Calculated properties

an isolated pair of neutral Se atoms, lowest electronic state found, relative to the separate atoms by scalar-relativistic Hartree-Fock (remark: not checked against measurements) => interaction energy (0.25 Å apart) 11686.9 eV, interaction energy (0.3 Å apart) 7533.0 eV, interaction energy (0.35 Å apart) 5032.7 eV, interaction energy (0.4 Å apart) 3528.8 eV, interaction energy (0.45 Å apart) 2517.3 eV, interaction energy (0.5 Å apart) 1837.2 eV
isolated neutral Mg–Zn diatomic system, lowest electronic state found, relative to the separate atoms by scalar-relativistic LDA (remark: not checked against measurements) => interaction energy (1.8 Å apart) 3.555 eV, interaction energy (2 Å apart) 1.733 eV, interaction energy (2.2 Å apart) 0.742 eV, interaction energy (2.4 Å apart) 0.217 eV, interaction energy (2.6 Å apart) -0.046 eV, interaction energy (2.8 Å apart) -0.165 eV
isolated neutral Zn–La diatomic system, lowest electronic state found, relative to the separate atoms by scalar-relativistic CCSD(T) (remark: not checked against measurements; less sure, as one determinant describes the pair poorly) => interaction energy (2 Å apart) 4.074 eV, interaction energy (2.2 Å apart) 1.856 eV
isolated neutral Ar–Nb diatomic system, lowest electronic state found, relative to the separate atoms by scalar-relativistic LDA (remark: not checked against measurements) => interaction energy (0.25 Å apart) 7979.0 eV, interaction energy (0.3 Å apart) 5250.5 eV, interaction energy (0.35 Å apart) 3660.7 eV, interaction energy (0.4 Å apart) 2570.0 eV, interaction energy (0.45 Å apart) 1827.4 eV, interaction energy (0.5 Å apart) 1340.1 eV
isolated neutral C–I diatomic system, lowest electronic state found, relative to the separate atoms by scalar-relativistic Hartree-Fock (remark: not checked against measurements) => interaction energy (0.2 Å apart) 6061.4 eV, interaction energy (0.25 Å apart) 3768.4 eV, interaction energy (0.3 Å apart) 2484.4 eV, interaction energy (0.35 Å apart) 1730.9 eV, interaction energy (0.4 Å apart) 1256.8 eV, interaction energy (0.45 Å apart) 934.0 eV
isolated neutral Rb–Ir diatomic system, lowest electronic state found, relative to the separate atoms by scalar-relativistic MP2 (remark: not checked against measurements; lacks spin-orbit coupling, which matters here) => interaction energy (1.1 Å apart) 141.4 eV, interaction energy (1.2 Å apart) 88.20 eV, interaction energy (1.3 Å apart) 54.90 eV, interaction energy (1.4 Å apart) 33.72 eV, interaction energy (1.5 Å apart) 20.16 eV, interaction energy (1.6 Å apart) 11.54 eV
isolated neutral He–Mo diatomic system, lowest electronic state found, relative to the separate atoms by scalar-relativistic LDA (remark: not checked against measurements) => interaction energy (1.3 Å apart) 4.980 eV, interaction energy (1.4 Å apart) 3.365 eV, interaction energy (1.5 Å apart) 2.401 eV, interaction energy (1.6 Å apart) 1.650 eV, interaction energy (1.8 Å apart) 0.784 eV, interaction energy (2 Å apart) 0.405 eV
isolated neutral Ba–Ta diatomic system, lowest electronic state found, relative to the separate atoms by scalar-relativistic CCSD(T) (remark: not checked against measurements; lacks spin-orbit coupling, which matters here; less sure, as one determinant describes the pair poorly) => interaction energy (2 Å apart) 4.114 eV, interaction energy (2.2 Å apart) 1.215 eV, interaction energy (2.4 Å apart) 0.129 eV
isolated neutral Mo–Pt diatomic system, lowest electronic state found, relative to the separate atoms by scalar-relativistic MP2 (remark: not checked against measurements; lacks spin-orbit coupling, which matters here) => interaction energy (2.2 Å apart) -2.890 eV
isolated neutral Pd–Hf diatomic system, lowest electronic state found, relative to the separate atoms by scalar-relativistic r2SCAN (remark: not checked against measurements) => interaction energy (0.35 Å apart) 10949.1 eV, interaction energy (0.4 Å apart) 7479.5 eV, interaction energy (0.45 Å apart) 5188.2 eV, interaction energy (0.5 Å apart) 3642.2 eV, interaction energy (0.6 Å apart) 1936.4 eV, interaction energy (0.7 Å apart) 1098.5 eV
isolated neutral Se–Zr diatomic system, lowest electronic state found, relative to the separate atoms by scalar-relativistic r2SCAN (remark: not checked against measurements; r2SCAN's free Zr atom has a configuration that isn't the lowest in CCSD(T)) => interaction energy (1.6 Å apart) 10.43 eV, interaction energy (1.8 Å apart) 0.748 eV, interaction energy (2 Å apart) -3.506 eV, interaction energy (2.2 Å apart) -5.001 eV
isolated neutral N–Bi diatomic system, lowest electronic state found, relative to the separate atoms by scalar-relativistic PBE0 (remark: not checked against measurements; lacks spin-orbit coupling, which matters here) => interaction energy (0.8 Å apart) 193.0 eV, interaction energy (0.9 Å apart) 121.2 eV, interaction energy (1 Å apart) 77.09 eV, interaction energy (1.1 Å apart) 48.02 eV, interaction energy (1.2 Å apart) 28.58 eV, interaction energy (1.3 Å apart) 15.91 eV
isolated neutral Te–Ba diatomic system, lowest electronic state found, relative to the separate atoms by scalar-relativistic MP2 (remark: not checked against measurements) => interaction energy (1.6 Å apart) 40.07 eV, interaction energy (1.8 Å apart) 19.41 eV, interaction energy (2 Å apart) 8.237 eV, interaction energy (2.2 Å apart) 1.993 eV, interaction energy (2.4 Å apart) -1.213 eV, interaction energy (2.6 Å apart) -2.704 eV
an isolated pair of neutral Al and Kr atoms, lowest electronic state found, relative to the separate atoms by scalar-relativistic MP2 (remark: not checked against measurements) => interaction energy (0.6 Å apart) 563.1 eV, interaction energy (0.7 Å apart) 332.9 eV, interaction energy (0.8 Å apart) 210.4 eV, interaction energy (0.9 Å apart) 140.8 eV, interaction energy (1 Å apart) 97.88 eV, interaction energy (1.1 Å apart) 68.95 eV
isolated neutral Ar–Te diatomic system, lowest electronic state found, relative to the separate atoms by scalar-relativistic ωB97M-V (remark: not checked against measurements) => interaction energy (0.6 Å apart) 990.5 eV, interaction energy (0.7 Å apart) 592.7 eV, interaction energy (0.8 Å apart) 374.6 eV, interaction energy (0.9 Å apart) 249.1 eV, interaction energy (1 Å apart) 169.9 eV, interaction energy (1.1 Å apart) 117.3 eV
isolated neutral Sc–Sr diatomic system, lowest electronic state found, relative to the separate atoms by scalar-relativistic ωB97M-V (remark: not checked against measurements) => interaction energy (1.2 Å apart) 63.17 eV, interaction energy (1.3 Å apart) 43.59 eV, interaction energy (1.4 Å apart) 30.36 eV, interaction energy (1.5 Å apart) 21.30 eV, interaction energy (1.6 Å apart) 15.04 eV, interaction energy (1.8 Å apart) 7.765 eV
isolated neutral Ru–Cs diatomic system, lowest electronic state found, relative to the separate atoms by scalar-relativistic LDA (remark: not checked against measurements) => interaction energy (1.4 Å apart) 43.21 eV, interaction energy (1.5 Å apart) 26.77 eV, interaction energy (1.6 Å apart) 15.78 eV, interaction energy (1.8 Å apart) 3.999 eV, interaction energy (2 Å apart) -0.605 eV, interaction energy (2.2 Å apart) -1.999 eV
isolated neutral Al–Te diatomic system, lowest electronic state found, relative to the separate atoms by scalar-relativistic PBE0 (remark: not checked against measurements) => interaction energy (1.8 Å apart) 1.747 eV, interaction energy (2 Å apart) -1.651 eV, interaction energy (2.2 Å apart) -2.943 eV
isolated neutral Fe–Fe atom pair, lowest electronic state found, relative to the separate atoms by scalar-relativistic MP2 (remark: not checked against measurements; far from CCSD(T), as second order isn't enough) => interaction energy (1 Å apart) 51.25 eV, interaction energy (1.1 Å apart) 24.37 eV, interaction energy (1.2 Å apart) 8.195 eV, interaction energy (1.3 Å apart) -1.804 eV, interaction energy (1.4 Å apart) -7.920 eV, interaction energy (1.5 Å apart) -7.279 eV
isolated neutral Sb–Ir diatomic system, lowest electronic state found, relative to the separate atoms by scalar-relativistic CCSD(T) (remark: not checked against measurements; lacks spin-orbit coupling, which matters here) => interaction energy (1.1 Å apart) 202.9 eV, interaction energy (1.2 Å apart) 131.1 eV, interaction energy (1.3 Å apart) 84.75 eV, interaction energy (1.4 Å apart) 53.49 eV, interaction energy (1.5 Å apart) 32.58 eV, interaction energy (1.6 Å apart) 18.95 eV
an isolated pair of neutral F and Ga atoms, lowest electronic state found, relative to the separate atoms by scalar-relativistic LDA (remark: not checked against measurements) => interaction energy (0.15 Å apart) 9403.5 eV, interaction energy (0.2 Å apart) 5354.3 eV, interaction energy (0.25 Å apart) 3389.5 eV, interaction energy (0.3 Å apart) 2271.9 eV, interaction energy (0.35 Å apart) 1528.5 eV, interaction energy (0.4 Å apart) 1052.7 eV
an isolated pair of neutral Kr and Ir atoms, lowest electronic state found, relative to the separate atoms by scalar-relativistic PBE0 (remark: not checked against measurements) => interaction energy (0.8 Å apart) 590.3 eV, interaction energy (0.9 Å apart) 364.0 eV, interaction energy (1 Å apart) 227.3 eV
isolated neutral Fe–Te diatomic system, lowest electronic state found, relative to the separate atoms by scalar-relativistic CCSD(T) (remark: not checked against measurements; less sure, as one determinant describes the pair poorly) => interaction energy (1.1 Å apart) 104.2 eV, interaction energy (1.2 Å apart) 66.78 eV
an isolated pair of neutral Zn and Pd atoms, lowest electronic state found, relative to the separate atoms by scalar-relativistic CCSD(T) (remark: not checked against measurements) => interaction energy (2 Å apart) -0.406 eV, interaction energy (2.2 Å apart) -1.073 eV
isolated neutral K–Ru diatomic system, lowest electronic state found, relative to the separate atoms by scalar-relativistic MP2 (remark: not checked against measurements) => interaction energy (2.4 Å apart) -0.340 eV, interaction energy (2.6 Å apart) -0.731 eV
isolated neutral Co–Ni diatomic system, lowest electronic state found, relative to the separate atoms by scalar-relativistic r2SCAN (remark: not checked against measurements) => interaction energy (0.6 Å apart) 605.0 eV, interaction energy (0.7 Å apart) 336.3 eV
isolated neutral Se–Bi diatomic system, lowest electronic state found, relative to the separate atoms by scalar-relativistic r2SCAN (remark: not checked against measurements) => interaction energy (0.8 Å apart) 645.6 eV, interaction energy (0.9 Å apart) 398.1 eV, interaction energy (1 Å apart) 249.6 eV
isolated neutral Y–Pd diatomic system, lowest electronic state found, relative to the separate atoms by scalar-relativistic MP2 (remark: not checked against measurements) => interaction energy (0.9 Å apart) 316.3 eV, interaction energy (1 Å apart) 190.2 eV, interaction energy (1.1 Å apart) 116.1 eV, interaction energy (1.2 Å apart) 71.12 eV, interaction energy (1.3 Å apart) 43.19 eV, interaction energy (1.4 Å apart) 25.46 eV
isolated neutral B–Zr diatomic system, lowest electronic state found, relative to the separate atoms by scalar-relativistic PBE0 (remark: not checked against measurements) => interaction energy (0.9 Å apart) 58.81 eV, interaction energy (1 Å apart) 34.99 eV, interaction energy (1.1 Å apart) 20.66 eV, interaction energy (1.2 Å apart) 11.58 eV, interaction energy (1.3 Å apart) 5.983 eV, interaction energy (1.4 Å apart) 2.452 eV
isolated neutral Mo–Hf diatomic system, lowest electronic state found, relative to the separate atoms by scalar-relativistic MP2 (remark: not checked against measurements; lacks spin-orbit coupling, which matters here; far from CCSD(T), as second order isn't enough) => interaction energy (1.4 Å apart) 21.70 eV, interaction energy (1.5 Å apart) 9.970 eV, interaction energy (1.6 Å apart) 2.930 eV, interaction energy (2 Å apart) -4.043 eV
isolated neutral Na–Xe diatomic system, lowest electronic state found, relative to the separate atoms by scalar-relativistic Hartree-Fock (remark: not checked against measurements) => interaction energy (0.2 Å apart) 10472.6 eV, interaction energy (0.25 Å apart) 6466.3 eV, interaction energy (0.3 Å apart) 4308.0 eV, interaction energy (0.4 Å apart) 2138.4 eV, interaction energy (0.45 Å apart) 1549.7 eV, interaction energy (0.5 Å apart) 1151.7 eV
isolated neutral He–Rh diatomic system, lowest electronic state found, relative to the separate atoms by scalar-relativistic LDA (remark: not checked against measurements) => interaction energy (2.2 Å apart) -0.192 eV, interaction energy (2.4 Å apart) -0.112 eV, interaction energy (2.6 Å apart) -0.082 eV, interaction energy (2.8 Å apart) -0.058 eV